DFT results

V₂Nb₂BaO₁₀ in R3̄m, #166 by r²SCAN => theoretical band gap 0.00 eV